First-principles data

r2SCAN+rVV10 gives C13H16O2 (P21) an effective mass m_n* for electrons 9° away from [10−1] of 6.9 mₑ and an effective mass m_n* for electrons 7° away from [101] of 10 mₑ. r2SCAN+U predicts that Mn2BiO6 (P-31m, #162) has an effective mass of conduction electrons within the a–b plane of 2.1 mₑ and an electron effective mass along [001] of 2.7 mₑ.